First-principles data

Q: What does r2SCAN+SOC give for Bi substituting for Sb in Hf2Sb [I4/mmm] (1 in 16) (remark: doubtful: it includes the strain energy of another functional's geometry)?
A: The substitution energy is 0.97 eV.

Task: estimate the HSE06 result for an antimony atom occupying a germanium lattice site (SbGe) (4-fold site) in GeS [#38] (1 out of 12) (remark: doubtful: it includes the strain energy of another functional's geometry).
Answer: substitution energy 0.68 eV